With DFT (r2SCAN), we obtain for a Zn atom (bonded to 4 O; 3.00 Å from the defect) at an O vacancy (charge +2; the missing O was bonded to 1 Ga and 2 Zn; nearest metals Ga at 1.9 Å, Zn at 2.6 Å, Zn at 3.0 Å, Ga at 3.0 Å and Zn at 3.6 Å) in a-GaZnO (Ga:Zn = 1:2) (remark: such values missed their lab check; a learned potential made the glass) a nuclear quadrupole coupling constant C_Q of ⁶⁷Zn of 25.1 MHz and an asymmetry parameter η of the electric field gradient tensor of 0.39. Calculations on a Zn atom (bonded to 3 O at 1.89 to 1.93 Å) in amorphous In-Zn oxide (In:Zn = 1:2) (defect-free, quenched sample 7) with LAK on r2SCAN geometries (remark: such values missed their lab check; a learned potential made the glass) yield a nuclear quadrupole coupling constant C_Q of ⁶⁷Zn of 52.8 MHz. With DFT (r2SCAN), we obtain for a Zn atom (bonded to 4 O; 2.52 Å from the defect) at an O vacancy holding one H (charge +1; as H on metal; the missing O was bonded to 2 In and 2 Zn; nearest metals Zn at 2.0 Å, In at 2.1 Å, In at 2.4 Å, Zn at 2.5 Å and Zn at 3.5 Å) in amorphous mixed oxide of indium, gallium and zinc in the atomic proportions 2:1:3 (remark: such values missed their lab check; a learned potential made the glass) a nuclear quadrupole coupling constant C_Q of ⁶⁷Zn of 27.5 MHz and an asymmetry parameter η of the electric field gradient tensor of 0.30. With DFT (r2SCAN), we obtain for a Zn atom (bonded to 4 O; 2.52 Å from the defect) at interstitial H (charge +1; as a hydroxyl; nearest metals Zn at 2.5 Å, Zn at 2.5 Å, Zn at 2.6 Å, Zn at 2.8 Å and Zn at 2.9 Å) in a-GaZnO (Ga:Zn = 1:5) (remark: such values missed their lab check; a learned potential made the glass; includes a lasting rearrangement of the glass) a nuclear quadrupole coupling constant C_Q of ⁶⁷Zn of 27.7 MHz and an asymmetry parameter η of the electric field gradient tensor of 0.59. With LAK on r2SCAN geometries, we obtain for a Zn atom (bonded to 4 O; 3.61 Å from the defect) at interstitial H (charge -1; as a hydroxyl; nearest metals Zn at 2.3 Å, Zn at 2.4 Å, Zn at 2.4 Å, In at 2.7 Å and Zn at 2.8 Å) in amorphous In-Zn oxide (In:Zn = 1:3) (remark: such values missed their lab check; a learned potential made the glass; it may ionize in a larger cell; metals trap two of the electrons, and in HSE06 such forms are almost never as stable as charge +1; includes a lasting rearrangement of the glass) a nuclear quadrupole coupling constant C_Q of ⁶⁷Zn of -16.8 MHz. With HSE06 on r2SCAN geometries, we obtain for a Zn atom (bonded to 4 O; to 5 O without the defect; 2.31 Å from the defect) at an O vacancy (charge +2; the missing O was bonded to 2 Ga and 2 Zn; nearest metals Ga at 2.1 Å, Zn at 2.2 Å, Zn at 2.3 Å, Ga at 2.4 Å and In at 3.4 Å) in InGaZnO4 quenched into the amorphous state at 3 K ps⁻¹ (remark: such values missed their lab check; a learned potential made the glass; the sign means little, as η is near 1) a nuclear quadrupole coupling constant C_Q of ⁶⁷Zn of -17.7 MHz. With DFT (r2SCAN), we obtain for a Zn atom (bonded to 4 O; 3.92 Å from the defect) at interstitial H (charge -1; as H on metal; nearest metals In at 1.8 Å, Zn at 1.8 Å, Zn at 2.8 Å, Zn at 2.9 Å and Zn at 3.0 Å) in a-InZnO (In:Zn = 1:5) (remark: such values missed their lab check; a learned potential made the glass; usually not the lowest form at this charge) a nuclear quadrupole coupling constant C_Q of ⁶⁷Zn of -21.6 MHz and an asymmetry parameter η of the electric field gradient tensor of 0.23. Calculations on a Zn atom (bonded to 4 O; 2.53 Å from the defect) at an O vacancy holding two H (charge +2; as one H on metal and a hydroxyl; the missing O was bonded to 2 In, 1 Ga and 1 Zn; nearest metals In at 2.2 Å, Zn at 2.2 Å, In at 2.3 Å, Ga at 2.3 Å and In at 3.4 Å) in amorphous mixed oxide of indium, gallium and zinc in the atomic proportions 5:1:3 with HSE06 on r2SCAN geometries (remark: such values missed their lab check; a learned potential made the glass) yield a nuclear quadrupole coupling constant C_Q of ⁶⁷Zn of 25.5 MHz. With DFT (r2SCAN), we obtain for a Zn atom (bonded to 4 O; 2.11 Å from the defect) at an O vacancy with one H 4.0 Å away (charge -1; as H on metal; the missing O was bonded to 2 Ga and 2 Zn; the metals nearest to the vacant site are Ga at 1.3 Å, Zn at 1.8 Å, Zn at 2.1 Å, Zn at 3.2 Å and Zn at 3.4 Å) in a-GaZnO (Ga:Zn = 1:1) (remark: such values missed their lab check; a learned potential made the glass; metals trap two of the electrons) a nuclear quadrupole coupling constant C_Q of ⁶⁷Zn of -16.6 MHz and an asymmetry parameter η of the electric field gradient tensor of 0.57. With HSE06 on r2SCAN geometries, we obtain for a Zn atom (bonded to 4 O; 3.63 Å from the defect) at an O vacancy (charge 0; the missing O was bonded to 4 Zn; nearest metals Zn at 1.6 Å, Zn at 1.8 Å, Zn at 1.8 Å, Zn at 2.9 Å and Zn at 3.1 Å) in amorphous In-Ga-Zn oxide (In:Ga:Zn = 1:3:6) (remark: such values missed their lab check; a learned potential made the glass) a nuclear quadrupole coupling constant C_Q of ⁶⁷Zn of -29.1 MHz. Calculations on a Zn atom (bonded to 4 O at 1.91 to 2.04 Å) in amorphous mixed oxide of indium, gallium and zinc in the atomic proportions 2:1:2 (quenched, defect-free, sample ID 5) with r2SCAN with semicore states (remark: such values missed their lab check; a learned potential made the glass) yield a nuclear quadrupole coupling constant C_Q of ⁶⁷Zn of 16.7 MHz. Calculations on a Zn atom (bonded to 4 O; to 5 O without the defect; 3.89 Å from the defect) at interstitial H (charge +1; as a hydroxyl; nearest metals In at 2.6 Å, In at 2.7 Å, In at 2.8 Å, In at 2.9 Å and In at 3.0 Å) in a-InZnO (In:Zn = 2:1) with HSE06 on r2SCAN geometries (remark: such values missed their lab check; a learned potential made the glass) yield a nuclear quadrupole coupling constant C_Q of ⁶⁷Zn of -21.1 MHz. With LAK on r2SCAN geometries, we obtain for a Zn atom (bonded to 5 O at 2.00 to 2.17 Å) in amorphous In-Ga-Zn oxide (In:Ga:Zn = 5:1:6) (defect-free, quenched sample 5) (remark: such values missed their lab check; a learned potential made the glass; the sign means little, as η is near 1) a nuclear quadrupole coupling constant C_Q of ⁶⁷Zn of 21.5 MHz. With LAK on r2SCAN geometries, we obtain for a Zn atom (neighbours O at 2.01, 2.06, 2.13 and 2.21 Å; H at 1.64 Å; nearest metal Ga at 2.86 Å; 1.64 Å from the defect) at an O vacancy with one H 2.9 Å away (charge -1; as H on metal; the missing O was bonded to 2 In, 1 Ga and 1 Zn; the metals nearest to the vacant site are Ga at 1.4 Å, In at 2.0 Å, In at 2.2 Å, Zn at 2.4 Å and Ga at 3.2 Å) in amorphous mixed oxide of indium, gallium and zinc in the atomic proportions 3:1:1 (remark: such values missed their lab check; a learned potential made the glass; the structure isn't a minimum in HSE06; it may ionize in a larger cell; metals trap two of the electrons, and in HSE06 such forms are almost never as stable as charge +1) a nuclear quadrupole coupling constant C_Q of ⁶⁷Zn of 28.0 MHz and an asymmetry parameter η of the electric field gradient tensor of 0.66. Calculations on a Zn atom (bonded to 4 O; 3.56 Å from the defect) at interstitial H (charge -1; as a hydroxyl; nearest metals In at 2.3 Å, Zn at 2.4 Å, In at 2.5 Å, In at 2.7 Å and In at 2.9 Å) in amorphous mixed oxide of indium, gallium and zinc in the atomic proportions 10:1:1 with DFT (r2SCAN) (remark: such values missed their lab check; a learned potential made the glass; it may ionize in a larger cell; metals trap two of the electrons, and in HSE06 such forms are almost never as stable as charge +1; includes a lasting rearrangement of the glass) yield a nuclear quadrupole coupling constant C_Q of ⁶⁷Zn of 18.0 MHz and an asymmetry parameter η of the electric field gradient tensor of 0.78. Calculations on a Zn atom (bonded to 4 O; 2.58 Å from the defect) at interstitial H (charge -1; as a hydroxyl; nearest metals Zn at 2.6 Å, Zn at 2.7 Å, Ga at 2.7 Å, In at 2.8 Å and Ga at 2.9 Å) in amorphous mixed oxide of indium, gallium and zinc in the atomic proportions 1:3:2 with HSE06 on r2SCAN geometries (remark: such values missed their lab check; a learned potential made the glass; metals trap two of the electrons, and in HSE06 such forms are almost never as stable as charge +1) yield a nuclear quadrupole coupling constant C_Q of ⁶⁷Zn of 29.8 MHz. Calculations on a Zn atom (bonded to 4 O; 1.69 Å from the defect) at an O vacancy (charge +2; the missing O was bonded to 2 Ga and 1 Zn; nearest metals Zn at 1.7 Å, Ga at 2.2 Å, Ga at 2.6 Å, Ga at 3.1 Å and Zn at 3.1 Å) in amorphous Ga-Zn oxide (Ga:Zn = 2:1) with LAK on r2SCAN geometries (remark: such values missed their lab check; a learned potential made the glass; includes a lasting rearrangement of the glass) yield a nuclear quadrupole coupling constant C_Q of ⁶⁷Zn of -14.4 MHz. Calculations on a Zn atom (bonded to 4 O; 2.90 Å from the defect) at an O vacancy (charge 0; the missing O was bonded to 1 In and 2 Ga; nearest metals Ga at 1.5 Å, Ga at 1.6 Å, In at 2.3 Å, Zn at 2.9 Å and Zn at 2.9 Å) in amorphous mixed oxide of indium, gallium and zinc in the atomic proportions 1:2:1 with DFT (r2SCAN) (remark: such values missed their lab check; a learned potential made the glass) yield a nuclear quadrupole coupling constant C_Q of ⁶⁷Zn of 14.1 MHz and an asymmetry parameter η of the electric field gradient tensor of 0.33. Calculations on a Zn atom (bonded to 4 O; 3.38 Å from the defect) at interstitial H (charge -1; as H on metal; nearest metals Zn at 1.7 Å, In at 2.0 Å, Ga at 3.0 Å, In at 3.3 Å and Zn at 3.4 Å) in amorphous mixed oxide of indium, gallium and zinc in the atomic proportions 3:2:1 with HSE06 on r2SCAN geometries (remark: such values missed their lab check; a learned potential made the glass; usually not the lowest form at this charge; includes a lasting rearrangement of the glass) yield a nuclear quadrupole coupling constant C_Q of ⁶⁷Zn of 15.3 MHz. Calculations on a Zn atom (bonded to 4 O at 1.86 to 2.09 Å) in amorphous mixed oxide of indium, gallium and zinc in the atomic proportions 1:1:2 (quenched, defect-free, sample ID 7) with LAK on r2SCAN geometries (remark: such values missed their lab check; a learned potential made the glass) yield a nuclear quadrupole coupling constant C_Q of ⁶⁷Zn of -29.5 MHz.